Calculated properties

Crystal	Space group	System	Theory	Remark	Result
monoclinic ZrO2	P21/c	Os on Zr's site, charge +1, spin 3/2, about C1 symmetry, nucleus: Zr with 7 O at 2.04 to 2.35 Å, 3.38 Å from the atom with the most spin	r2SCAN on HSE06 geometries	hardly checked against measurements for such a metal; the isotropic part lacks core polarization; in a test radical the isotropic part was over 25% off the all-electron value	⁹¹Zr dipolar hyperfine term T (A∥ = a_iso + 2T) -0.65 MHz
bixbyite In2O3	Ia-3	complex of Ti replacing In and a missing In atom, 6-fold O-coordinated In site (mean distance 2.18 Å) and 6-fold O-coordinated In site (mean distance 2.19 Å), total magnetic moment 1 μB for q = +1 and 0 μB for q = 0	DFT (r2SCAN)	one charge is never the lowest (negative U); a lower electronic state was found; such barriers missed their lab check, and real ones can be far lower	E_b,n (classical, CC diagram, q = +1 before capture) 0.08 eV; Marcus electron-capture barrier, q = +1 0.05 eV
ferroelectric orthorhombic HfO2	-	complex of Si replacing Hf and an O self-interstitial, charge state 0, C1 symmetry	RPBE at r2SCAN's lattice	the structure may be metastable in r2SCAN	length of the defect's O-O bond 1.443 Å; average Si–O bond length over 2 bonds to the defect Si 1.765 Å
thermal ALD of Mo5Si3 on Si-terminated Mo5Si3(110) using MoOCl4 and then SiH3CH3	-	doses: 10 Pa for 2 s then 100 Pa for 10 s, with 5 s purges	a mean-field microkinetic model on r2SCAN+rVV10//rev-vdW-DF2 (worse than guessing on published processes)	this model missed its lab check; some by-products' volatility is assumed; saturation is unsure, as dense layers rebuild the surface; no growth of Mo5Si3, with solid C favoured; that may be false, as this functional puts deposition too far uphill	net Mo gain per ALD cycle at a substrate temperature of 100 °C 0.00 atoms/nm²; net Si gain per ALD cycle at a substrate temperature of 100 °C 0.00 atoms/nm²; net Mo gain per ALD cycle at a substrate temperature of 200 °C 0.00 atoms/nm²; net Si gain per ALD cycle at a substrate temperature of 200 °C 0.00 atoms/nm²; net Mo gain per ALD cycle at a substrate temperature of 300 °C 0.00 atoms/nm²; net Si gain per ALD cycle at a substrate temperature of 300 °C 0.018 atoms/nm²
added sulfur atom in amorphous TiN	-	one periodic cell, energetically preferred site, d(Ti) = 2.43, 2.46, 2.47, 2.48, 2.52, 2.59 Å, ZPE-uncorrected	RPBE on rescaled r2SCAN geometries	not checked against measurements; a site's energy may be too low, if the glass itself settled; a most stable site has a host atom moved to another place, and a lower one may have been missed; a learned potential made the glass	energy change per atom on dissolving from triplet S2 gas into the most stable site -2.29 eV
S at the Σ3 (112)[1-10] symmetric tilt grain boundary (coherent twin) in bcc W	-	on W sites, solute coverage 8.13 atoms/nm²	r2SCAN + Landauer transport	this method missed its lab check on pure metals' clean boundaries; the solute changed the boundary's structure; may not be converged	Δγ_GB (specific resistance change from the clean GB) 1.38 fΩ m²; resistance–area product (RA) 2.38 fΩ m²; mean electron reflectance 66.6 %; G/A (Landauer) 0.2801 ×10¹⁵ S/m²
bare Pt(111)	-	reaction C5H5* + H* → CpH (ligand's removal by adsorbed hydrogen; following CpH → C5H5* + H*), 1.07 nm² cell	transition-state theory on RPBE//r2SCAN+rVV10	not checked against measurements; its electronic state is in doubt	lg(k/s⁻¹) at 100 °C 2.9; lg(k/s⁻¹) at 200 °C 5.0; lg(k/s⁻¹) at 300 °C 6.4; lg(k/s⁻¹) at 400 °C 7.4
SiH4* → SiH3* + H* on acac-precovered Mo(110) (1.7 acac/nm²)	-	1.75 nm² cell, acac: acetylacetonate	r2SCAN+rVV10//rev-vdW-DF2	not checked against measurements; the layer rearranges into a higher form than its reference, and a lower one may exist; an adsorbed state may be short-lived; it may split as it lands; the search may have missed a lower arrangement of the layer	energy of reaction with all species adsorbed separately -0.63 eV
zinc-blende ZnS(110) with mixed molecular and dissociated H2S, one per top Zn, one third as SH and H	-	C atom (in C2H6Al; bonded to 3 H and Al; one of 2 alike) of the adsorbed product of the step S-H* + AlMe3 → S-AlMe2* + CH4, adsorption density 0.82 nm⁻²	PBEsol ΔSCF on r2SCAN+rVV10 geometries	not checked against measurements; the surface is metastable, as it has a lower form; the product may have lower forms	C 1s core-level shift (CLS) referenced to C coordinated by 3 H and Al in the free AlMe3 molecule -1.39 eV
ordered In0.25Al0.75As	P-43m	Cd replacing In, atomically ordered alloy	hybrid DFT (HSE06)	not checked against measurements	most positive thermodynamically stable charge state 0.00 e; lower end of the stable charge-state range -1 e
amorphous In-Ga-Zn oxide (In:Ga:Zn = 4:1:1)	-	mean spectrum of 56 random O atoms, defect-free, 1 eV broadening, energy scale calibrated to ZnO's measured peak	r2SCAN with half a core hole	such values missed their lab check; a learned potential made the glass	leading-edge position of the O K-edge XAS at σ_abs = 0.25 Mb 531.60 eV; normalized first moment of the O K-edge XAS spectrum over 528–548 eV 538.54 eV; oxygen K-edge absorption peak energy (1st of 2 peaks) 533.9 eV; energy of the 2nd of 2 peaks in the O K-edge XANES 537.8 eV
SiH3 adsorbate on RhSi(011) in the MnP structure type (axis setting b < a < c), Si-terminated and precovered with 20.2 Rh atoms per nm²	-	supercell area of 1.58 nm²	rev-vdW-DF2	-	net adsorbate charge (Bader partitioning of the electron density) 0.52 e; ΔWF on adsorption -0.05 eV; highest unscaled harmonic adsorbate frequency ω_max 2116 cm^-1